Calculated properties

Compound & Space group & Case & Functional & Remark & Result \\
\hline
PtTe & R$\bar{3}$m, #166 & ultrathin sheet, 1-layer slab & rev-vdW-DF2 & - & mean nearest-neighbour distance 2.616 Å; geometric thickness (center to center of the outermost atoms) 4.038 Å; cell parameter a 3.955 Å \\
MgZnSSe & P3m1, #156 & (11$\bar{2}$0) face, 4.0 Å thick layer & GGA-PBEsol & - & mean nearest-neighbour distance 2.316 Å; film thickness measured between the outermost atomic centers 2.659 Å; min. internuclear distance 2.249 Å \\
FeTeSe & Pmn2$_{1}$, #31 & (100) face, 5.6 Å thick layer & GGA-PBE & doubtful & mean nearest-neighbour distance 2.298 Å; film thickness measured between the outermost atomic centers 3.840 Å; min. internuclear distance 2.204 Å \\
NaFeAs & P4/nmm & (100) surface, 9.7 Å film & GGA-PBEsol & doubtful & mean nearest-neighbour distance 2.499 Å; film thickness measured between the outermost atomic centers 8.580 Å; min. internuclear distance 2.250 Å \\